First-principles data

formula; symmetry; system; theory; remark; result; experiment
O2 Pb1 Zn1; P4mm, no. 99; +1.2% axial strain in the [110] direction; rVV10; doubtful: it includes the strain energy of another functional's geometry; strain-induced change in total energy -0.913 meV per atom; -
Ag2 Cu2 F1 P1; P4mm, no. 99; 10 GPa; LDA; -; (V − V0)/V0 -12.12 %; -
S1 Se1 Zr1; -; two-dimensional crystal, in the SnSSe lattice; LDA; -; CBM depth below vacuum 5.37 eV; -
Br3 Ca1 Li1; Pm-3m, no. 221; -; PBEsol; -; calculated direct band gap 3.321 eV; -
Cd3 Hg3 S3 Se2 Te1; P31m, no. 157; -; PET-OMAD-S (machine-learned potential); -; ΔHf -0.34 eV per atom; -
Bi1 Ni1 Y1; F-43m, no. 216; in the YPdBi lattice; PBE; -; net magnetization 0.00 μB/atom; -
hcp Cu; -; 4.5 GPa; LDA (VWN); -; "D(E) averaged from about 0.2 eV below to about 0.2 eV above EF 0.321 states/eV per atom; ⟨vF⟩ 9.645 10⁵ m/s"; -
Zn2SO4; P2/c; -; LDA; -; ΔHf -1.37 eV per atom; -
In1 S2 Ta1; P6_3/mmc, no. 194; -; PET-MAD-S 1.6 (machine-learned potential); -; ΔHf -1.03 eV per atom; -
L12 LaTl3; Pm-3m, no. 221; -; PBEsol; -; ΔHf -0.40 eV per atom; formation enthalpy -181 kJ/mol (AuCu3 type, 298 K, calorimetry)
Mo2 Re1 S8 Ta1; P2/m, no. 10; -; r2SCAN+D3(BJ); -; volume per atom 18.1 Å³/atom; -
Be2 Cd1 Hg1 Se4; P3m1, no. 156; -; HSE06+D3(BJ); -; calculated band-gap energy 1.50 eV; -
Ge1 Hf1 Ni1; F-43m, no. 216; (001) plane strained biaxially by -1%; PBE; -; volume per atom 16.6 Å³/atom; -
Li4ScNbN4; P2/m; -; r2SCAN; -; mh* (harmonic average over directions) 0.484 mₑ; -
Cr1 Na2 O2; Immm, no. 71; -; SevenNet-l3i5 (machine-learned potential); -; bulk modulus B 54 GPa; -
Br1 I2 Na3; P-3m1, no. 164; -; WC; -; mh* (harmonic average over directions) 0.820 mₑ; -
TiCoSi; Pnma; -; WC; -; D(E) averaged from about 0.4 eV below to about 0.4 eV above EF 0.795 states/eV per atom; -
AlB3As4; Imm2; at 4.5 GPa; r2SCAN+rVV10; -; calculated band-gap energy 0.00 eV; -
cubic PbTiO3; -; -; vdW-DF-cx; -; lowest zone-center optical phonon frequency (negative if imaginary) -126.3 cm⁻¹; -
Ag5 Ni4 Sn3; P3m1, no. 156; -; PW91; doubtful: the average over energy may be far from the value at the Fermi level itself, and can even change the other way; D(E) averaged from about 0.4 eV below to about 0.4 eV above EF 0.523 states/eV per atom; -
K2 O1 Se1; P6_3mc, no. 186; -1.6% axial strain in the [0001] direction; LDA; -; volume per atom 22.5 Å³/atom; -
CdSn2ZnO4; Imm2; at 1.5 GPa; r2SCAN+rVV10; doubtful; me* 0.82 mₑ; -
HgB2TiO6; R-3; -; GW (G0W0 from PBEsol); -; calculated direct band gap 4.204 eV; -
Al5 As5 Ga1 P1; P3m1, no. 156; (0001) plane strained biaxially by -0.75%; GFN1-xTB (tight binding); -; "strain-induced change in total energy 1.035 meV per atom; ⟨σ∥⟩ (tension positive) -1.101 GPa"; -